Calculated properties

With harmonic transition-state theory on r2SCAN+rVV10//rev-vdW-DF2, we obtain for the reaction Ni(cyclo[C(CHCH3)CHCHCHCH])* → Ni* + cyclo[C(CHCH3)CHCHCHCH]* on Al-terminated Ni2Al3(10-11) (remark: the same calculation in rev-vdW-DF2 missed its lab check on barriers; the surface itself rearranges) a log10 of the forward rate constant in s⁻¹ (200 °C) of -3.2, a log10 of the forward rate constant in s⁻¹ (300 °C) of -0.4 and a log10 of the forward rate constant in s⁻¹ (400 °C) of 1.5. With harmonic transition-state theory on r2SCAN+rVV10//rev-vdW-DF2, we obtain for the reaction SiBrI* → SiBr* + I* on Si-terminated C54-TiSi2(111) (remark: the same calculation in rev-vdW-DF2 missed its lab check on barriers; no saddle, as the path falls straight to the products) a log10 of the forward rate constant in s⁻¹ (200 °C) of 9.8, a log10 of the forward rate constant in s⁻¹ (300 °C) of 10.3, a log10 of the forward rate constant in s⁻¹ (400 °C) of 10.6 and a log10 of the backward rate constant in s⁻¹ (300 °C, per site at unit coverages) of 9.3. With harmonic transition-state theory on rev-vdW-DF2, we obtain for the reaction Ni(Me-amd)2* → Ni(Me-amd)* + Me-amd* on Al/Ni-terminated NiAl(110) precovered with 1.8 CH3CH(CH2)CH3 per nm² (1.64 nm² cell, Me-amd: N,N'-dimethylacetamidinate) (remark: this method missed its lab check on clean surfaces' barriers; may be too fast, as any rise to the separated fragments isn't counted) a log10 of the forward rate constant in s⁻¹ (200 °C) of 5.9, a log10 of the forward rate constant in s⁻¹ (300 °C) of 7.4, a log10 of the forward rate constant in s⁻¹ (400 °C) of 8.4 and a log10 of the reaction probability per collision from the gas (300 °C, if the layer doesn't block it) of 0.0. With harmonic transition-state theory on RPBE//rev-vdW-DF2, we obtain for the reaction Al(CH3)2Cl* → Al(CH3)Cl* + CH3* on Al-terminated θ-CuAl2(001) precovered with 2.2 Me-amd per nm² (1.83 nm² cell, Me-amd: N,N'-dimethylacetamidinate) (remark: the layer rearranges into a lower form than its reference; the layer has a lower arrangement that the search missed; the barrier may be too high, as the path starts above the reactants' lowest state; counts from the reactant's rearranged layer; the top may be too high, as its layer is in a higher form than the reactant's; may be too fast, as any rise to the separated fragments isn't counted) a log10 of the forward rate constant in s⁻¹ (200 °C) of -1.0, a log10 of the forward rate constant in s⁻¹ (300 °C) of 1.4 and a log10 of the forward rate constant in s⁻¹ (400 °C) of 3.1. With harmonic transition-state theory on RPBE//rev-vdW-DF2, we obtain for the reaction Ru(CH2CHCHCH2)(CO)3* → Ru(CH2CHCHCH2)(CO)2* + CO* on Ru(0001) precovered with 1.9 CH2CHCHCH2 per nm² (1.59 nm² cell) (remark: a ligand is bound by another atom than usual; may be too fast, as any rise to the separated fragments isn't counted) a log10 of the forward rate constant in s⁻¹ (200 °C) of 11.5, a log10 of the forward rate constant in s⁻¹ (300 °C) of 11.8 and a log10 of the forward rate constant in s⁻¹ (400 °C) of 12.1. With harmonic transition-state theory on rev-vdW-DF2, we obtain for the surface reaction SiH3N(CH3)2(ads) → SiH2N(CH3)2(ads) + H(ads) on ScSi(010) with mixed Sc/Si termination (c < a < b) (remark: this method missed its lab check on barriers; no saddle, as the path falls straight to the products) a log10 of the forward rate constant in s⁻¹ (200 °C) of 12.5, a log10 of the forward rate constant in s⁻¹ (300 °C) of 12.6, a log10 of the forward rate constant in s⁻¹ (400 °C) of 12.7, a log10 of the backward rate constant in s⁻¹ (300 °C, per site at unit coverages) of 9.8 and a log10 of the reaction probability per collision from the gas (300 °C) of 0.0. With harmonic transition-state theory on optB88-vdW//rev-vdW-DF2, we obtain for the reaction NiCp(NO)* → Ni(Cp)* + NO* on Ni/Si-terminated NiSi(111) precovered with 2.6 Si per nm² (1.16 nm² cell) (remark: the same calculation in rev-vdW-DF2 missed its lab check on clean surfaces' barriers; an adsorbed state may be short-lived; may be too fast, as any rise to the separated fragments isn't counted) a log10 of the forward rate constant in s⁻¹ (200 °C) of 11.0, a log10 of the forward rate constant in s⁻¹ (300 °C) of 11.3 and a log10 of the forward rate constant in s⁻¹ (400 °C) of 11.6. With harmonic transition-state theory on r2SCAN+rVV10//rev-vdW-DF2, we obtain for MoO2Cl2* → MoO2Cl* + Cl* on Mo(321) precovered with 5.4 Al/nm² (simulation cell of 1.11 nm² in the surface plane) (remark: the same calculation in rev-vdW-DF2 missed its lab check on clean surfaces' barriers; it may split as it lands; may be too fast, as any rise to the separated fragments isn't counted) a log10 of the forward rate constant in s⁻¹ (200 °C) of 6.9, a log10 of the forward rate constant in s⁻¹ (300 °C) of 8.0 and a log10 of the forward rate constant in s⁻¹ (400 °C) of 8.8. Calculations on the reaction AlH3(N(CH3)3)* → AlH2(N(CH3)3)* + H* on Ir(111) precovered with 1.9 hfac per nm² (1.61 nm² cell, hfac: hexafluoroacetylacetonate) with harmonic transition-state theory on optB88-vdW//rev-vdW-DF2 (remark: the same calculation in rev-vdW-DF2 missed its lab check on clean surfaces' barriers; it may split as it lands; may be too fast, as any rise to the separated fragments isn't counted) yield a log10 of the forward rate constant in s⁻¹ (200 °C) of 11.8, a log10 of the forward rate constant in s⁻¹ (300 °C) of 12.0 and a log10 of the forward rate constant in s⁻¹ (400 °C) of 12.2. Calculations on the reaction RhCl(CO)2* → RhCl(CO)* + CO* on Si-terminated MnP-type RhSi(011) (axes b < a < c) precovered with 12.6 H per nm² (simulation cell of 1.58 nm² in the surface plane) with harmonic transition-state theory on optB88-vdW//rev-vdW-DF2 (remark: the same calculation in rev-vdW-DF2 missed its lab check on clean surfaces' barriers; the layer rearranges into a higher form than its reference, and a lower one may exist; it may split as it lands; the barrier may be too high, as the path starts above the reactants' lowest state; the saddle has no imaginary mode on a rigid slab; may be too fast, as any rise to the separated fragments isn't counted) yield a log10 of the forward rate constant in s⁻¹ (200 °C) of -2.0, a log10 of the forward rate constant in s⁻¹ (300 °C) of 0.5 and a log10 of the forward rate constant in s⁻¹ (400 °C) of 2.3. Calculations on the elementary step CH3C(O)2CHC(CH2)O* + O* → CH3C(O)2CHC(CH)O* + OH* on Rh(100) with harmonic transition-state theory on RPBE//rev-vdW-DF2 yield a log10 of the forward rate constant in s⁻¹ (200 °C, per site at unit coverages) of -0.6, a log10 of the forward rate constant in s⁻¹ (300 °C, per site at unit coverages) of 1.7, a log10 of the forward rate constant in s⁻¹ (400 °C, per site at unit coverages) of 3.3 and a log10 of the backward rate constant in s⁻¹ (300 °C, per site at unit coverages) of 2.6. With harmonic transition-state theory on rev-vdW-DF2, we obtain for the reaction Hf(NH2)Br2* → Hf(NH)Br2* + H* on Hf/N-terminated HfN(100) (remark: this method missed its lab check on barriers; the barrier may be too low, as DFT didn't follow the whole path) a log10 of the forward rate constant in s⁻¹ (200 °C) of 7.6, a log10 of the forward rate constant in s⁻¹ (300 °C) of 8.5, a log10 of the forward rate constant in s⁻¹ (400 °C) of 9.2 and a log10 of the backward rate constant in s⁻¹ (300 °C, per site at unit coverages) of 3.7. Calculations on the decomposition of Al(CH3)2Cl* to Al(CH3)Cl* + CH3* on the (110) face of IrAl terminated by both aluminum and iridium and carrying 3.9 Al adatoms per square nanometer (simulation cell of 1.02 nm² in the surface plane) with harmonic transition-state theory on optB88-vdW//rev-vdW-DF2 (remark: the same calculation in rev-vdW-DF2 missed its lab check on clean surfaces' barriers; it may split as it lands; the saddle is mainly another motion than the bond's breaking; may be too fast, as any rise to the separated fragments isn't counted; further bonds break past the saddle) yield a log10 of the forward rate constant in s⁻¹ (200 °C) of 5.6, a log10 of the forward rate constant in s⁻¹ (300 °C) of 6.8 and a log10 of the forward rate constant in s⁻¹ (400 °C) of 7.6. With harmonic transition-state theory on r2SCAN+rVV10//rev-vdW-DF2, we obtain for C2H2(a) → CHC(a) + H(a) on CoSi2(110)-Co/Si (remark: the same calculation in rev-vdW-DF2 missed its lab check on barriers) a log10 of the forward rate constant in s⁻¹ (200 °C) of -5.0, a log10 of the forward rate constant in s⁻¹ (300 °C) of -1.8, a log10 of the forward rate constant in s⁻¹ (400 °C) of 0.5, a log10 of the backward rate constant in s⁻¹ (300 °C, per site at unit coverages) of 5.3 and a log10 of the reaction probability per collision from the gas (300 °C) of 0.0. Calculations on oxygen transfer to the surface (MoOCl4* → MoCl4* + O*) on tetragonal MoSi2(112) with Si termination and an initial Si adatom density of 16.9 nm⁻² (simulation cell of 1.24 nm² in the surface plane) with harmonic transition-state theory on rev-vdW-DF2 (remark: this method missed its lab check on clean surfaces' barriers; the surface itself rearranges; the layer rearranges into a lower form than its reference; the layer has a lower arrangement that the search missed; counts from the reactant's rearranged layer; only an estimate, as no saddle converged) yield a log10 of the forward rate constant in s⁻¹ (200 °C) of 10.1, a log10 of the forward rate constant in s⁻¹ (300 °C) of 10.6, a log10 of the forward rate constant in s⁻¹ (400 °C) of 10.9 and a log10 of the backward rate constant in s⁻¹ (300 °C, per site at unit coverages) of -1.9. Calculations on the dissociation of adsorbed SiH2I2 into adsorbed SiH2I and I on Br-covered, Si-terminated tetragonal WSi2(112) (6.4 Br nm⁻²) (simulation cell of 1.24 nm² in the surface plane) with harmonic transition-state theory on r2SCAN+rVV10//rev-vdW-DF2 (remark: the same calculation in rev-vdW-DF2 missed its lab check on clean surfaces' barriers; the surface itself rearranges; the layer has a lower arrangement that the search missed; the layer rearranges into a higher form than its reference, and a lower one may exist) yield a log10 of the forward rate constant in s⁻¹ (200 °C) of -9.3, a log10 of the forward rate constant in s⁻¹ (300 °C) of -5.6 and a log10 of the forward rate constant in s⁻¹ (400 °C) of -3.0.